amorphous HfO2 surface with an OH density of 6.7 nm⁻², reaction PCl3 → PCl2* + Cl*, 1.19 nm² supercell by optB88-vdW//r2SCAN+rVV10 (remark: not checked against measurements; one patch of a glass that a learned potential made; other bonds change too) → ΔE_rxn (separated reactants → adsorbed products) -1.91 eV
gaseous SnBr4⁺, doublet, cation of: tin tetrabromide by ωB97X-D3(BJ) → Hirshfeld partial charge on tin 0.55 e, min. signed Hirshfeld charge on one Br atom 0.05 e, max. Hirshfeld charge on one Br atom 0.17 e, Hirshfeld ρ_s(Sn) 0.01, lowest spin population on an individual bromine atom from Hirshfeld analysis -0.01, highest Br Hirshfeld spin population 0.50
InGaZnO4 (space group P2/m, No. 10), Ga-site Al neighboring a vacant Ga site, Ga and Zn ordered in rows, charge -2, spin 1/2, about Cs symmetry, nucleus: In with 6 O at 2.15 to 2.23 Å, 4.4 Å from the atom with the most spin, mean of 2 alike by HSE06 (remark: the isotropic part lacks core polarization) → ¹¹⁵In hyperfine A-tensor eigenvalue with the smallest absolute value -10.2 MHz, ¹¹⁵In A-tensor principal component (middle in magnitude) -11.7 MHz, largest-magnitude principal component of the indium-115 hyperfine interaction -11.8 MHz
Si(111) with every top Si atom bearing a single H, etch step (*Si)3SiCl + HCl(g) → (*Si)2SiCl2 + *SiH (HCl breaking the Si-Si back bond), 1.15 nm² surface cell by HSE06-D3(BJ)//r2SCAN+rVV10 (remark: not checked against measurements) → reactant adsorption energy before reaction (negative means binding) -0.22 eV
clean (100) surface of TiN, reaction IiPr → C9H15N2* + H* (by C-H scission, with the H going to the surface's N; IiPr = 1,3-diisopropylimidazol-2-ylidene), 1.16 nm² supercell by r2SCAN+rVV10 (remark: this method missed its lab check on barriers; crowded by its periodic images) → barrier height measured from the adsorbed state 1.11 eV, ΔE‡ relative to the separated reactants -0.67 eV
the aqueous half-reaction [SnF3(OH)3]²⁻ + 2 H⁺ + 2 e⁻ ⇌ [SnF3(OH)]²⁻ + 2 H2O by r2SCAN-D4/SMD//B3LYP-D4 with 12 explicit outer waters (remark: the method's mean absolute error on like measurements is 0.30 V) → standard redox potential (vs. SHE) -0.02 V
surface reaction HCl* + O* → OH* + Cl* on the Al-terminated Al3Ta(110) surface by r2SCAN+rVV10//rev-vdW-DF2 (remark: the same calculation in rev-vdW-DF2 missed its lab check; no saddle, as the path falls straight to the products; the top lies below the separated reactants or products) → energy barrier of the proposed pathway from the isolated adsorbed reactants -0.20 eV
WSi2 (space group I4/mmm, No. 139), cleavage along the (112) plane, C11b phase, cleavage between adjacent Si layers, interlayer spacing 0.67 Å by r²SCAN → normal traction T_n at rigid opening δ = 0.15 Å 22.3 GPa, normal traction T_n at rigid opening δ = 0.3 Å 35.5 GPa, normal traction T_n at rigid opening δ = 0.45 Å 42.6 GPa, normal traction T_n at rigid opening δ = 0.6 Å 45.4 GPa, normal traction T_n at rigid opening δ = 0.67 Å 45.6 GPa, normal traction T_n at rigid opening δ = 0.8 Å 44.5 GPa
free pair of neutral sulfur and antimony atoms, lowest state identified, atoms colliding head-on, vs. initial relative kinetic energy by scalar-relativistic LDA (remark: not checked against measurements) → turning-point distance for a collision energy of 1000 eV 0.575 Å, turning-point distance for a collision energy of 3000 eV 0.3874 Å
amorphous In-Ga-Zn oxide (In:Ga:Zn = 1:1:2), O atom (bonded to 2 In and 2 Zn; 3.62 Å from the defect) at an O vacancy holding two H (charge +2; as one H on metal and a hydroxyl; the missing O was bonded to 3 In and 1 Zn; nearest metals Zn at 1.9 Å, In at 2.0 Å, In at 2.3 Å, In at 2.9 Å and Zn at 3.7 Å) by LAK on r2SCAN geometries (remark: such values missed their lab check; a learned potential made the glass) → ¹⁷O C_Q 2.16 MHz
gaseous Ge(SiCl3)Cl2, name: dichloro(trichlorosilyl)germanium by ωB97M-V//ωB97X-D3(BJ) (remark: not checked against measurements) → adiabatic electron affinity 3.73 eV
reaction MoH2Cp2* + H* → MoH2(Cp)* + CpH* on Si-terminated hexagonal MoSi2(10-11) by rev-vdW-DF2 (remark: this method puts whole depositions too far uphill) → energy of reaction with all species adsorbed separately -1.86 eV
amorphous In-Ga mixed oxide with a molar In-to-Ga ratio of 2:1, 48 In atoms, melt-quench model no. 2, without defects by LAK on r2SCAN geometries (remark: such values missed their lab check, which had only other elements; a learned potential made the glass) → absolute indium-115 quadrupolar coupling C_Q averaged over all indium atoms 206 MHz, mean indium-115 quadrupolar coupling magnitude C_Q for the 3 atoms with 4 oxygen nearest neighbours 210 MHz, mean indium-115 quadrupolar coupling magnitude C_Q for the 11 atoms with 5 oxygen nearest neighbours 228 MHz, mean indium-115 quadrupolar coupling magnitude C_Q for the 30 atoms with 6 oxygen nearest neighbours 194 MHz, mean indium-115 quadrupolar coupling magnitude C_Q for the 4 atoms with 7 oxygen nearest neighbours 230 MHz
w-AlN, Al-site Be neighboring a vacant Al site, total spin moment of 1 μB in the +1 charge state and 0 μB in the 0 charge state, with a metastable structure in the 0 charge state by HISS (remark: the same atoms are lower as another defect; such values missed their lab check) → vertical emission energy for radiative electron capture at charge state +1 3.62 eV, vertical photoionization energy for electron emission from charge state 0 5.45 eV, vertical emission energy for radiative hole capture at charge state 0 1.17 eV, vertical photoionisation energy for hole release from charge state +1 3.00 eV
the aqueous cleavage of the Si-Si bond of SiH2-SiH2 in the ring SiH2(SiH2)3 (a cluster model of amorphous silicon) by HF, 3 further explicit waters, etchant at 1 mol/L, an alternative to the lowest path found, associative path by ωB97M-V/C-PCM//B3LYP-D4 (remark: this method missed its lab check) → activation free energy at 25 °C (largest rise from the reactants or any earlier minimum) 101.9 kJ/mol
Pd3Bi2S2 (space group I213, No. 199), r2SCAN-relaxed structure by PBEsol + Boltzmann transport with a constant mean free path (remark: not checked against measurements) → transverse ordinary magnetoresistance Δρ/ρ_0 (three-axis mean, B × mean free path = 100 T·nm) 0.94 %, transverse ordinary magnetoresistance Δρ/ρ_0 (three-axis mean, B × mean free path = 1000 T·nm) 41 %, orbital contribution to the longitudinal magnetoresistance at Bλ = 100 T nm, averaged over x, y and z 0.54 %, orbital contribution to the longitudinal magnetoresistance at Bλ = 1000 T nm, averaged over x, y and z 19 %
bare (110) surface of rutile TiO2, etch step *Ti + *OH + HCl(g) → *Ti-Cl + H2O(g) (HCl turning OH into H2O; once the site has reacted with 1 HCl), 1.15 nm² surface cell by r2SCAN+rVV10 (remark: not checked against measurements; a better way to the gas may need less; no saddle was found; sensitive to the slab's thickness) → overall barrier height with desorption, max(E_j − E_i) for state j after state i 1.94 eV
bare copper(111), reaction HfCp(NMe2)3 → C11H22HfN3* + H* (by C-H scission; HfCp(NMe2)3 = (cyclopentadienyl)tris(dimethylamido)hafnium) at a full inhibitor layer of 1,3-dimethylimidazol-2-ylidene (bound by IMe → C5H7N2* + ½ H2; 3.4 per nm²), 1.48 nm² supercell by optB88-vdW//r2SCAN+rVV10 (remark: not checked against measurements; the inhibitors move aside, over an unknown barrier) → ΔE‡ relative to the separated reactants 0.99 eV, barrier height measured from the adsorbed state 2.01 eV, ΔE‡ shift of the TS level by the inhibitor (inhibited − uninhibited, best site on each) 1.52 eV
monoclinic (P21/c) HfO2 with Al on 12.5% of the cation sites and compensating vacancies on 3.12% of the O sites, clamped to the polar phase's (111) plane at 0% biaxial strain, in its own lowest orientation, one quasi-random Hf28Al4O62 cell by r²SCAN (remark: not checked against measurements) → pseudocubic short-axis length 5.050 Å, intermediate pseudocubic lattice constant 5.126 Å, maximum pseudocubic lattice parameter 5.382 Å
perovskite CaTiO3 with 5 Hf for Ti in 8 formula units, one quasi-random cell, stress-free, space group P1, pseudocubic axes a ≤ b ≤ c by PBEsol on r2SCAN+rVV10 geometries (remark: not checked against measurements) → a-axis Born effective charge averaged over the Ca atoms 2.45 e, average Ca Born charge Z* parallel to b 2.39 e, mean Ca Born charge Z* parallel to the c axis 2.45 e, a-axis Born effective charge averaged over the Ti atoms 5.85 e, average Ti Born charge Z* parallel to b 5.94 e, mean Ti Born charge Z* parallel to the c axis 5.81 e
the aqueous cleavage of the Si-O bond of SiF3-OSi(NH2)3 (a cluster model of silicon oxynitride) by water, 3 further explicit waters, in pure water, associative path by ωB97M-V/SMD//B3LYP-D4 (remark: this method missed its lab check) → ΔG_RC relative to isolated reactants (T = 25 °C) 20.8 kJ/mol, ΔG of TS1 for Si-O bond formation at 25 °C with respect to the separate reactants 21.6 kJ/mol, Gibbs free energy at 25 °C of adduct intermediate Int1 referenced to the infinitely separated reactants 9.1 kJ/mol, ΔG(TS2, 2 H transfers) vs. separated reactants at 25 °C 15.4 kJ/mol, free energy of intermediate 2 (an adduct) with respect to the isolated reactants at 25 °C -29.7 kJ/mol, ΔG(separated reactants → H-transfer TS3) at 25 °C 26.9 kJ/mol
h-BN (space group P63/mmc, No. 194), N-site Si by HSE06 (remark: not checked against measurements) → most positive thermodynamically stable charge state 3 e, minimum stable charge q_min -1 e
gaseous MoO(CH2SiH2CH2SiH2F)F3 by ωB97X-D3(BJ) → dipole moment 1.56 D
free-standing Hf0.5Zr0.5O2 slab (parent phase: monoclinic P21/c, orientation: (111), cation layers: 5), layer-by-layer Hf/Zr alternation, 4 O per surface exchanged for F (2 F per O) in a 49 Å² cell by one-shot HSE06 on r2SCAN+rVV10 orbitals and geometries (remark: not checked against measurements) → surface energy (mean of both faces, relative to the crystal and free HF and H2O at 0 K) -0.71 J/m^2, total energy referenced to the monoclinic (P21/c) bulk crystal and isolated HF and H2O at T = 0 K -217.6 meV per cation, E(products) − E(reactants) per O replaced by 2 F when the clean slab reacts with HF and liberates H2O -1.533 eV, ionisation energy change ΔIE from the bare film (bulk band-edge reference, two-face average) 2.49 eV
the intermediate in the aqueous cleavage of the Si-H bond of Si(OSiH3)3-H (a cluster model of silicon's native oxide) by HF with H3O⁺, 3 further explicit waters, etchant at 1 mol/L, its parts already together, associative path; at this point: adduct by B3LYP-D4/C-PCM → interatomic distance r(Si-H) for the bond to the departing group 1.476 Å, internuclear separation R(Si–F) of the new bond 1.748 Å, ∠(new bond, bond to LG) 89 deg
saddle point for the gas-phase SiCl4 + SiH3N(CH3)2 → SiCl3N(CH3)2 + SiH3Cl ligand-exchange reaction, singlet pathway by ωB97X-D3(BJ) → bond-forming Si···Cl distance 2.33 Å, forming-bond Si-Cl Mayer BO 0.64
•N≡Ga3 center near the Si3N4 interface with polar GaN surfaces, 0.9 Å into the GaN from interface 2, the N face, (000-1), of GaN against Si3N4, total charge 0, reaction: N• + H2 → N-H + H by HSE06 (remark: one path at one site in one model; the released atom ends up bonded, not free; an end point may not be fully relaxed; more than one step, with one saddle converged; the path dips below its end; not checked against measurements) → reverse barrier 0.96 eV
O vacancy in amorphous In–Ga–Zn–O with a cation ratio In:Ga:Zn of 5:1:6, 162-atom supercell, sample 7, E_F at the CBM, referenced to ½O2 by DD-PBE0 (remark: a learned potential made the glass; not checked against measurements; corrected for the glass's own relaxation) → defect formation energy at the lowest-energy site, q = +2 2.08 eV
gas-phase dissociative electron attachment e⁻ + Hf(NHMe)(OMe)3 → Hf(OMe)3 + NHMe⁻ by r2SCAN-D4//ωB97X-D3(BJ) (remark: not checked against measurements) → thermochemical onset at 0 K 3.66 eV
gaseous SiCl3F by PBE0-D3(BJ) → bond length d(Si–F) 1.57 Å, minimum Si-Cl distance 2.010 Å, d_max(Si-Cl) 2.02 Å
[Hf(H2O)8]⁴⁺ ion in water, square-antiprismatic geometry, singlet state by ωB97M-V/SMD//B3LYP-D4 with no outer waters → lowest Hf–H2O bond order (Wiberg) 0.41, maximum Hf–OH₂ Wiberg bond index 0.44
alpha-quartz SiO2(0001) bearing 9.7 geminal silanol groups per square nanometer, C atom (in C12H31N4W; bonded to 3 H and N; C-N 1.47 Å; one of 2 alike) of reacted W(NtBu)2(NMe2)2 (turned into C12H31N4W (with H from the slab, on O)), 0.70 nm⁻² coverage by r2SCAN ΔSCF on r2SCAN+rVV10 geometries (remark: its lab check passed, but had no case like this; other products may be lower) → C 1s XPS peak position on a binding-energy scale zeroed at the adsorbate-free surface's vacuum level and calibrated with one measured line 291.16 eV